DFT results

* ordered Ga₀.₂₅Al₁.₇₅O₃ [#148]: DFT-HSE06 formation energy -3.00 eV per atom